Simulation summary

| Formula | System | Functional | Remark | Log10 of the zero-point-corrected reverse rate per second (at 125 °C) | Log10 of the zero-point-corrected reverse rate per second (at 400 °C) |
|---|---|---|---|---|---|
| silicon dangling bond with two Si neighbors and one O neighbor, near the interface between Si(001) and SiO2 | 1.2 Å into the Si from interface 1, total charge 0, reaction: Si• + NH3 → Si-NH2 + H | HSE06 + transition-state theory with a kT/h prefactor | one path at one site in one model; the bonds that change differ from those named; the released atom ends up bonded, not free; only one step of a longer route, starting from an intermediate; the products have a lower arrangement; not checked against measurements | 9.0 | 10.8 |